ωB97X-D3(BJ) run on gaseous CaH2⁺, doublet, rearranged, cation of: calcium dihydride finished: Ca-H distance (min.) = 2.829 angstrom, ∠H–Ca–H = 15 deg
PBE0-D3(BJ) run on gaseous [CaH2]2 finished: min. d(Ca-H) (central atom–ligand) = 2.038 angstrom, maximum centre–ligand Ca–H bond distance = 2.284 angstrom, q_IAO of the central Ca = 1.60 e, Bader charge of the central Ca atom = 1.46 e, internuclear distance between the central atoms = 2.996 angstrom